Computed values

We ran r2SCAN on Ho4TeSe3 (P63/mmc, No. 194) and found that its formation enthalpy is -1.86 eV per atom.
We ran r²SCAN+rVV10 on Mg2Sn2AsP3 (C2, No. 5) and found that its net magnetization is 0.00 μ_B/atom.
When a (110)-oriented surface of NiPdSi2 (nickel palladium silicide) (Pmc21, No. 26) is calculated with r2SCAN (remark: on (110), with the saddle 0.16 eV below the gas), the ΔE‡_diss from H2O(g) (r²SCAN) is 0.00 eV.
When a (110)-oriented surface of Fe4Co5 intermetallic (I4/mmm, No. 139) is calculated with r2SCAN, the meta-GGA (r2SCAN) adsorption energy for *O is -0.863 eV.